1. GaMoTe2 (space group P-1): r2SCAN+rVV10 atomic volume 24.7 Å3/atom
2. Th3Mo2Os5 intermetallic (space group R-3m): r²SCAN atomic volume 19.2 Å3/atom